Ta₃Nb₂Pt (Cmmm, No. 65) was studied in PBEsol, where its volume equals 17.0 Å³/atom.